Formula	System	Method	Remark	Initial-state In 1s binding-energy shift (relative to its element's mean in the defect-free film) [eV]	Initial-state In 1s binding-energy shift (relative to the same atom without the defect) [eV]
amorphous InGaZnO4	In atom (bonded to 5 O and 1 H; to 6 O without the defect; 2.06 Å from the defect) at interstitial H (charge -1; as H on metal; nearest metals Ga at 1.6 Å, In at 2.1 Å, In at 2.7 Å, Zn at 3.3 Å and In at 3.4 Å)	r²SCAN	not checked against measurements; a learned potential made the glass; usually not the lowest form at this charge; without the cell's charged background, about 0.2 eV higher per unit of positive charge; with the core hole its sign may differ	0.31	-0.08